Computed values

2×1-reconstructed (100) face of silicon with one hydrogen atom chemisorbed on every dimer atom, band of the scissor of CH2 bonded to C and Si (one mode per cell) at the reacting site after the step Si-H* + Si(nPr)Cl3 → Si-Si(nPr)Cl2* + HCl, in-plane cell area of 1.2 nm²
functional: r2SCAN+rVV10
remark: not checked against measurements; the product may have lower forms
IR intensity per cell with the field normal to the surface: 1.1 km/mol

(101) surface of α-cristobalite SiO2 with 4.9 Q³ silanols/nm², band of the O-H stretch of hydrogen-bonded OH bonded to Si (the lower in wavenumber of 2 such; one mode per cell) at the reacting site after the step Mg-O-H* + Hf(NMe2)4 → Mg-O-Hf(NMe2)3* + HNMe2 (earlier: MgCp2 binds at O-H and loses Cp as CpH, then H2O replaces the grafted group's Cp with OH, releasing CpH), in-plane cell area of 1.6 nm²
functional: rev-vdW-DF2
remark: not checked against measurements; the product may have lower forms
IR intensity per cell with the field normal to the surface: 1000 km/mol

β-Si3N4(10-10) with surface densities of 4.5 nm⁻² for NH2 and 4.5 nm⁻² for NH, band of the antisymmetric N-H stretch of NH2 bonded to Si (one mode per cell) at the reacting site after the step N-H* + Hf(NMe2)4 → N-Hf(NMe2)3* + HNMe2, in-plane cell area of 1.3 nm²
functional: PBEsol
remark: not checked against measurements; the product may have lower forms; rough, from few k-points
total in-plane IR intensity per cell (both components added): 53 km/mol